Calculated properties

Calculations on a free-standing (111) slab of monoclinic (P21/c) HfO2 with 5 cation layers (with 3 HCl taken up on each face per 49 Å² cell) with r²SCAN+rVV10 (remark: not checked against measurements) yield a mean d(M–OH) for surface OH bonded to 2 cations of 2.10 angstrom, a ⟨q_Bader⟩ of μ_2-OH at the surface of -0.67 e, a mean d(M–OH) for surface OH bonded to 3 cations of 2.19 angstrom and a ⟨q_Bader⟩ of μ_3-OH at the surface of -0.66 e.
With RPBE//r²SCAN+rVV10, we obtain for the removal of one surface atom as CO2(g) on (11-20) face of 4H-SiC, initially bare, after uptake of 7.5 O per square nanometre (1.07 nm² cell) (remark: not checked against measurements; a rebuilt layer, which a real surface needn't reach; an upper bound) a ΔE_removal at the most favorable site found, with any ligands drawn from the surface of 3.43 eV.
Calculations on the etch step (*O)SiF3 + CH3F(g) → *OCH3 + SiF4(g) (CH3F breaking the last Si-O back bond; once the site has reacted with 1 HF) on α-quartz SiO2(0001) with 9.7 geminal silanols per nm² (1.44 nm² cell) with r²SCAN+rVV10 (remark: other bonds change too) yield a length of the newly formed O–C bond in the product of 1.44 angstrom.
With HSE06, we obtain for Fe on Zr's site in monoclinic ZrO2 (P21/c) (charge -2, spin 2, about C1 symmetry, nucleus: Zr with 7 O at 1.96 to 2.34 Å, 3.87 Å from the atom with the most spin) (remark: hardly checked against measurements for such a metal; the isotropic part lacks core polarization) a ⁹¹Zr dipolar hyperfine term T (A∥ = a_iso + 2T) of -0.22 MHz.
Calculations on Ga on Si's site next to S on Si's site in diamond cubic Si (Fd-3m) (net spin 0 μB at charge +1 and 1 μB at charge 0) with DD-r²SCAN (remark: such values missed their lab check) yield a FWHM at 0 K of the luminescence from electron capture by a centre of charge +1 of 0.07 eV and a full width at half maximum of the emission band at 0 K for hole capture at charge 0 of 0.08 eV.
With ωB97M-V//r²SCAN+rVV10, we obtain for the reaction AsH2C(CH3)3(g) → AsHC(CH3)3* + H* (dissociative adsorption; AsHC(CH3)3 goes to the Al atom and H to the Sb atom) at two bonded surface atoms (bare Al and bare Sb) on clean AlSb(110) (1.61 nm² cell) (remark: not checked against measurements) an energy of adsorption before reaction, with negative values for bound states of -1.21 eV and a reaction energy ΔE, separated reactants → product of -0.65 eV.
With r²SCAN molecular dynamics, we obtain for one impact of a neutral 15 eV Ar atom on GaN(0001) covered with ¾ Cl per top-layer Ga (incident along the normal, aimed at a point 0.1 Å from the middle of the widest gap between the top atoms, on a line that passes 0.89 Å from Ga 0.1 Å below the top and 0.96 Å from N 0.7 Å below the top, slab at 0 K, depths below the host's highest atom, negative above it) (remark: one trajectory, not a mean) a rise in potential energy 1.3 fs into the simulation of -0.03 eV, a rise in potential energy 8.9 fs into the simulation of 0.09 eV, a rise in potential energy 16.6 fs into the simulation of 0.78 eV, a rise in potential energy 24.7 fs into the simulation of 2.65 eV, a rise in potential energy 33.5 fs into the simulation of 4.45 eV and a rise in potential energy 43.6 fs into the simulation of 5.18 eV.
With transition-state theory on RPBE//r²SCAN+rVV10, we obtain for the reaction O-H* + GaBr3 → O-GaBr2* + HBr (first ligand exchange) on hydroxylated β-Ga2O3(010) with 5.8 terminal and 5.8 bridging OH/nm² (1.37 nm² cell) (remark: r2SCAN+rVV10 missed its lab check on barriers; a lower path may exist; the saddle may be that of another motion; this method's largest rise lies between other states) a log10 of the rate coefficient in s⁻¹ for the barrier crossing out of an intermediate at 100 °C of 6.2, a log10 of the rate coefficient in s⁻¹ for the barrier crossing out of an intermediate at 200 °C of 7.8, a log10 of the rate coefficient in s⁻¹ for the barrier crossing out of an intermediate at 300 °C of 8.9 and a log10 of the rate coefficient in s⁻¹ for the barrier crossing out of an intermediate at 400 °C of 9.7.
With PBEsol, we obtain for arsenic volume diffusion in crystalline fcc rhodium (remark: the same calculation in r2SCAN missed its lab check) a ΔE_sub of As relative to the most stable As state there of 0.00 eV and a relative stability of the As_Rh–V_Rh pair (energy above the most stable As state there) of 1.65 eV.
Calculations on a Sn atom (in ClSn; bonded to Cl, and to 3 Ir of the surface) of reacted SnCl4 (split into ClSn (on Ir) and 3 × Cl (on Ir)) on (2×2)-O_fcc/Ir(111) at θ_O = 0.25 (coverage 0.98 per nm²) with PBEsol ΔSCF on r²SCAN+rVV10 geometries (remark: not checked against measurements; other products may be lower) yield a XPS chemical shift of Sn 3d5/2 vs. Sn bonded to 4 Cl in SnCl4(g) (adsorbate-free surface work function added) of -3.48 eV.
Calculations on a bilayer of GaSe-type GaInS2 (S-Ga-In-S from the bottom) on SnS2 in AbC BaaB stacking (sites lettered from the bottom, anions in capitals, strained to a common lattice) with LDA (remark: not checked against measurements) yield a VBM relative to the vacuum level above of -6.657 eV and a CB edge position vs. top vacuum level of -5.880 eV.
With HSE06 ΔSCF on r²SCAN geometries, we obtain for the vacancy–Mg complex (v_{Ga}–Mg_{Ga}) in GaP (charge -2, atom: Mg with 4 P at 2.47 to 2.69 Å, part of the defect) (remark: such values missed their lab check, which had only other elements; one k-point can split like atoms by about 0.3 eV; the frozen core may make Mg's shifts 10 to 20% too large) a Mg 2p core-level binding energy shift relative to substitutional Mg on the Ga site in charge state -1 of 0.69 eV.
With PBEsol, we obtain for cleavage on the (11-20) plane of Co (P63/mmc) (cut between atomic planes 1.23 Å apart) a cohesive stress at a rigid separation of 1.05 Å of 29.1 GPa, a cohesive stress at a rigid separation of 1.4 Å of 22.2 GPa, a cohesive stress at a rigid separation of 1.9 Å of 13.9 GPa, a cohesive stress at a rigid separation of 2.6 Å of 6.05 GPa and a cohesive stress at a rigid separation of 3.6 Å of 1.42 GPa.
Calculations on an O atom (bonded to 2 Ga and 2 Zn at 1.91 to 2.25 Å) in amorphous Ga-Zn oxide (Ga:Zn = 1:1) (defect-free, quenched sample 8) with LAK on r²SCAN geometries (remark: such values missed their lab check; a learned potential made the glass) yield a ¹⁷O quadrupolar coupling constant C_Q of 3.50 MHz.
Calculations on an O atom (bonded to 1 In, 1 Ga and 1 Zn; 2.57 Å from the defect) at an O vacancy holding two H (charge 0; as two H on metals; the missing O was bonded to 1 In, 1 Ga and 1 Zn; nearest metals Ga at 1.7 Å, Zn at 2.1 Å, In at 2.3 Å, Ga at 3.3 Å and Ga at 3.7 Å) in amorphous In-Ga-Zn-O (In:Ga:Zn = 1:4:1) with LAK on r²SCAN geometries (remark: such values missed their lab check; a learned potential made the glass; the sign means little, as η is near 1) yield a ¹⁷O quadrupolar coupling constant C_Q of -3.93 MHz.
Calculations on a surface Ge atom (bonded to 3 Ge, and to Ti of the adsorbate; 0.4 Å below the adsorbate-free surface's top heavy atom) beside the adsorbed product of the step TiCl4 → TiCl3* + Cl* on bare Ge(100), with buckled dimers (p(2×2)) (coverage 0.78 per nm²) with r²SCAN+rVV10 (remark: the product may have lower forms) yield a length of the shortest germanium–germanium bond of 2.46 angstrom, a max. Ge-Ge bond distance of 2.53 angstrom and a bond length between surface Ge and adsorbate Ti of 2.50 angstrom.
Calculations on HCOOH* → HCO* + OH* on C2H5-precovered Ru(0001) (4.9 C2H5/nm²) (1.02 nm² cell) with RPBE//rev-vdW-DF2 (remark: the layer has a lower arrangement that the search missed; the search may have missed a lower arrangement of the layer) yield a reverse barrier height, Eb,rev, from products at infinite separation on the surface of 0.71 eV and a ΔETS relative to the clean surface (gas-phase reference for both) of 0.66 eV.
Calculations on Co on the Ti site (Co_{Ti}) in rutile TiO2 (P42/mnm) (net spin 1 μB at charge 0 and 2 μB at charge -1, in a metastable form at charge -1) with r2SCAN (remark: the same atoms are lower as another defect; a lower electronic state was found; depends on the cell's size; such values missed their lab check) yield a FWHM at 0 K of the luminescence from electron capture by a centre of charge 0 of 0.50 eV.
Calculations on Hf0.5Zr0.5O2:Sr (Pca2₁, 3.12% cation-site substitution, 1.56% of O sites vacant for charge balance) ((001) film at +1% biaxial strain, one quasi-random Zr16Hf15SrO63 cell, uniform polarization reversal with the polar and spacer layers swapping roles) with r²SCAN+rVV10 (remark: not checked against measurements) yield a ΔEsw (switching barrier) of 36.2 meV per formula unit, an energy difference between the reversed and initial states at fixed dopant positions of 16.3 meV per formula unit and a spontaneous polarization Ps (half the switched charge along c) of 45.8 μC/cm².
With LAK ΔSCF on r²SCAN geometries, we obtain for an O atom (neighbours Zn at 1.90 Å (which has 4 O), Zn at 1.93 Å (4 O), Zn at 1.97 Å (3 O), Zn at 1.98 Å (4 O); 2.95 Å from the defect) at interstitial H (charge -1; as H on metal; nearest metals Zn at 1.6 Å, Zn at 1.8 Å, Zn at 2.9 Å, In at 2.9 Å and In at 3.1 Å) in amorphous indium zinc oxide with an atomic In:Zn ratio of 2:1 (remark: not checked against measurements; a learned potential made the glass; usually not the lowest form at this charge; without the cell's charged background, about 0.2 eV higher per unit of positive charge) an O 1s core-level shift (CLS) from the mean O binding energy in the pristine film of 0.39 eV.
With RPBE//r²SCAN+rVV10, we obtain for the reaction AlCl3(CH3CN)2* + 3 H* (on O) → Al vacancy holding 3 H + AlCl3(CH3CN)2(g) at a top Al atom (originally bonded to 3 O) on Al2O3(0001) (α phase, bare surface) (1.37 nm² cell) (remark: not checked against measurements; a state may be metastable; crowded by its periodic images) an energy change on desorption of the etch product of 1.14 eV.
Calculations on an isolated [110] nanowire with a diameter of 1.52 nm, made of RhAl (Pm-3m) (58 atoms per repeat, as Al29Rh29, 300 K, current along the wire) with r2SCAN (remark: not checked against measurements; magnetic here, unlike the bulk, perhaps spuriously; its moments gain little, and may vanish with more k-points) yield a ballistic conductance at E − EF = +0.2 eV of 8.65 G₀.
With r²SCAN+rVV10 on rev-vdW-DF2 geometries, we obtain for an ordered monolayer of the carboxylic acid C19H38O2 (R-COOH → RCOO* + H*, R = octadecyl, H* on a surface anion) on clean rutile GeO2(110) (remark: this kind of calculation missed its lab check; sensitive to the slab's thickness) a most favourable monolayer density in terms of energy per molecule (of 2.8, 3.74 and 4.2) of 2.80 molecules/nm².
With HSE06, we obtain for the Ti–Sc complex (Ti_{Hf}–Sc_{Hf}) in ordered Hf0.5Zr0.5O2 (Pc) (polar orthorhombic phase, Hf and Zr in alternate (001) planes, charge 0, spin 1/2, about C1 symmetry, nucleus: Ti with 7 O at 1.86 to 2.34 Å, part of the defect, 2.16 Å from the atom with the most spin) (remark: transition-metal guests' couplings missed their lab check; a lower, rearranged state exists; much of the isotropic part may be the PAW potential's error; the orbital term is left out, and may be large) a principal titanium-47 hyperfine parameter closest to zero of 2.26 MHz, a principal value of A(⁴⁷Ti) with the second-largest magnitude of 2.85 MHz, a principal value of A(⁴⁷Ti) with the largest magnitude of 3.14 MHz and a core contribution to A_iso(⁴⁷Ti) of -1.71 MHz.
With rev-vdW-DF2, we obtain for the inward-diffusion transition state of S at the Si-terminated tetragonal WSi2(112) surface (1.2 S atoms/nm², between its most stable site up to 2.15 Å deep and that 2.15 to 4.3 Å deep) (remark: the saddle leads to a state with a displaced host atom) a vertical position of S above the clean surface's outermost atoms of -4.03 angstrom, a shortest S–Si distance of 2.09 angstrom, a shortest S–W distance of 2.21 angstrom and a S Bader charge of -1.41 e.
Calculations on K diffusing by the vacancy mechanism in Zr (P63/mmc) (on Zr's site, paired with a vacancy of Zr) with PBEsol on r²SCAN geometries (remark: not checked against measurements) yield a 3D migration barrier of 0.95 eV, a maximum saddle-point energy of the dopant-moving jumps, with the lowest dopant–vacancy pair as zero of 0.95 eV and a binding energy of the solute–vacancy pair (positive values mean binding) of 0.61 eV.
Calculations on SiBr2CH3 adsorbed on Si-terminated ZrSi2(021) (axes c < a < b) with rev-vdW-DF2 (remark: this method missed its lab check) yield a formation energy w.r.t. CH4(g) + SiH4(g) + HBr(g) + H2(g) of -2.68 eV.
With G0W0 from r²SCAN + r²SCAN relaxation energies, we obtain for an interstitial B atom (B_{i}) in ordered Ga0.875Al0.125As (F-43m) (an ordered alloy) (remark: a lower state may be missing; spin-orbit coupling matters here, and is left out; not converged with the cell's size; not checked against measurements) an E(+1/-1) - E_VBM of 1.25 eV.
With r2SCAN, we obtain for Mg at the grain boundary of a Σ7 (321)[-111] symmetric tilt bicrystal of fcc Cu (substituting for Cu, 1.05 solute atoms per nm²) a minimum Mg-Cu distance of 2.57 angstrom, a q_Bader(Mg solute) of 1.60 e and a normal expansion relative to the clean grain boundary of 0.05 angstrom.
Calculations on P replacing Pt at the peak of the γ-surface path for a 1/6[11-2] displacement on (111) in Pt (Fm-3m) with PBEsol on r²SCAN geometries (remark: not checked against measurements; a lower structure may be missing) yield a segregation energy at the site closest to the fault plane (negative = bound) of -0.241 eV.
With r²SCAN+rVV10, we obtain for SiH2(NEt2)2 adsorbed on hydroxylated bixbyite In2O3(111), with 3.4 bridging OH per nm² (coverage 0.56 per nm², intact) (remark: at best metastable, as a reacted form is lower in r2SCAN+rVV10; a bond of the surface opens) a net Bader charge of the adsorbate of 0.27 e and a vacuum energy level shift on adsorption of -0.10 eV.
With r²SCAN+rVV10, we obtain for one Nb atom on free-standing monolayer 1H-MoTe2 with O in place of one Te of the upper face (remark: this method missed its lab check; the top is a crossing of two electronic states) a saddle-point energy for permeation relative to the free atom of -1.31 eV, a relative energy of the pass-through transition state (zero: Nb atom in its bulk) of 5.46 eV and an energy relative to an adatom on the pristine sheet at the transition state for passing through of 0.86 eV.